α-quartz SiO2(0001) with 9.7 geminal silanols per nm², band of the Si-O stretch of OH bonded to Si (2 modes per cell) at the reacting site before the step O-H* + HfCl4 → O-HfCl3* + HCl, 1.4 nm² cell by GGA-PBEsol (remark: such values missed their lab check in r2SCAN+rVV10) -> intensity-weighted band centre (harmonic) 927 cm-1